Computed values

ZnO(0001) (wurtzite, hydroxylated, 5.6 bridging OH/nm²), surface Zn atom (bonded to 4 O; 1.1 Å below the adsorbate-free surface's top heavy atom) beside the adsorbed product of the step OH* + tBuOH → OtBu* + H2O, θ = 0.92 nm⁻²; HSE06 ΔSCF on r2SCAN+rVV10 geometries (remark: the slab has an unscreened polarization field; the slab's own field lowers the top's lines by roughly 0.2 eV against the substrate's; the product may have lower forms); core-level Zn 2p3/2 binding-energy shift (relative to the substrate's own line) 0.57 eV